With r²SCAN+rVV10, we obtain for the reaction Si-CH3 + NH3 → Si-NH2 + CH4 of one molecule with one Si-CH3 bond in hydrogenated amorphous silicon carbonitride (SiCN:H) with 39% H (modelled as Si36N22C28H54) (at one 1.87 Å bond picked as typical, with the attacked Si bonded to 2 N and 2 C, and the leaving C to 3 H and 1 Si at angles of 107°, 111° and 115° to the bond) (remark: the glass is a bond-switching model) a ZPE correction to the barrier measured from the separated reactants (free gas and empty glass) of -0.03 eV and a ZPVE correction to the reaction energy (free molecule and guest-free glass as reactants, by-product released to the gas phase) of -0.01 eV.
With r²SCAN+rVV10, we obtain for the etch step (*O)3SnF + HF(g) → (*O)2SnF2···*OH (HF adding across the Sn-O back bond; Sn in place of the reacting Si atom) on α-cristobalite SiO2(101) surface with 4.9 single silanols/nm² (computational cell spanning 1.63 nm² in the surface plane) a vibrational zero-point correction to the saddle-point energy relative to the infinitely separated reactants of 0.01 eV and a vibrational zero-point correction to the product energy with respect to the infinitely separated reactants of 0.11 eV.
Calculations on the reaction Si-O + HF → Si-F + H-O of one molecule with one Si-O bond in organosilicate glass (SiCOH) with CH2 as a quarter of its bridges (modelled as Si32C16O48H32) (at one 1.62 Å bond picked for a low transition state, with the attacked Si bonded to 3 O and 1 C, and the leaving O to 2 Si at an angle of 127° to the bond) with r²SCAN+rVV10 (remark: the glass is a bond-switching model; the attacked bond doesn't fully break) yield a ZPE correction to the barrier measured from the separated reactants (free gas and empty glass) of 0.00 eV and a zero-point vibrational energy correction to the reaction energy (isolated molecule and bare glass as reactants) of 0.10 eV.
Calculations on the etch step (*Si)GeCl3 + H(g) → *Si• + GeHCl3(g) (H• breaking the last Ge-Si back bond, from the Ge side) on mono-H-terminated Si(111), one H per top-layer Si (simulation cell with a 1.15 nm² cross-section parallel to the surface) with r²SCAN+rVV10 (remark: the saddle covers only a later part of the step) yield a change in zero-point energy from the separated reactants to the transition state of 0.19 eV.